## gallium(III) arsenide, Ga antisite on the As site paired with B at the Ga position (Ga(As)–B(Ga)), charge +1, spin 1/2, about Cs symmetry, nucleus: As with 1 B at 2.14 Å and 3 Ga at 2.47 to 2.49 Å, 3.47 Å from the atom with the most spin, mean of 2 alike
DD-PBE0 on HSE06 geometries results
remark: probably depends on the cell's size
CQ(⁷⁵As): 21.8 MHz
local spin population from Voronoi analysis: 0.010 electrons